1. RuPd4AlI2 (I4/mmm), sheet, 2 layers: PBE mean density of states in a window of roughly ±0.2 eV centred on E_F 0.842 states/eV per atom
2. MoGeSi (Cmmm): RPBE mean density of states in a window of roughly ±0.2 eV centred on E_F 0.136 states/eV per atom
3. WCu5 (10-10) (P6322), 3.9 Å slab: PBE mean density of states in a window of roughly ±0.2 eV centred on E_F 0.519 states/eV per atom
4. Fe3Ni2 (I4/mmm): PBE mean density of states in a window of roughly ±0.2 eV centred on E_F 0.633 states/eV per atom, spin polarization near the Fermi level -42.30 %, maximum local spin moment 2.688 μ_B [experiment: Fe0.6Ni0.4 (alloy, Fm-3m): ordered moment 2.44 μB (polycrystal, for Fe, 298 K, disordered, neutron scattering)]
5. CoAgSi4 (R-3m), (11-20) surface, 5.7 Å film: PBEsol mean density of states in a window of roughly ±0.2 eV centred on E_F 0.443 states/eV per atom
6. NiFe (10-10) (R-3m), 4.3 Å slab: LDA mean density of states in a window of roughly ±0.2 eV centred on E_F 1.142 states/eV per atom, spin polarization near the Fermi level -70.25 %, maximum local spin moment 2.937 μ_B
7. AlVC2 (11-20) (P3m1), 5.1 Å slab: PBE mean density of states in a window of roughly ±0.2 eV centred on E_F 0.392 states/eV per atom
8. L12 PtNi3 (Pm-3m), (111) surface, 6.3 Å film: LDA (remark: doubtful) mean density of states in a window of roughly ±0.2 eV centred on E_F 2.035 states/eV per atom
9. ZrN (10-10) (P63/mmc), 11.0 Å slab: PBEsol mean density of states in a window of roughly ±0.2 eV centred on E_F 0.385 states/eV per atom
10. HfZr2N3 (P-3m1), (10-10) surface, 8.3 Å film: WC mean density of states in a window of roughly ±0.2 eV centred on E_F 0.484 states/eV per atom
11. ZrSnS2Se2 (Pm), sheet, 2 layers: LDA mean density of states in a window of roughly ±0.2 eV centred on E_F 0.192 states/eV per atom
12. TiS, (11-20)-oriented film, about 11 Å thick, with tellurium in place of the outermost sulfur: LDA mean density of states in a window of roughly ±0.2 eV centred on E_F 0.814 states/eV per atom, spin polarization near the Fermi level 15.40 %, maximum local spin moment 0.262 μ_B